Simulation summary

r2SCAN on HSE06 geometries run on bixbyite In2O3, Au_In center, charge +1, spin 1/2, on the In site with 6 O at a mean 2.18 Å, about Ci symmetry, nucleus: In with 6 O at 2.12 to 2.28 Å, 3.38 Å from the atom with the most spin, mean of 2 alike (remark: this charge is never the stable one) finished: ¹¹⁵In nuclear quadrupole coupling constant = 171 MHz, atomic spin population (Voronoi partitioning) = -0.002 electrons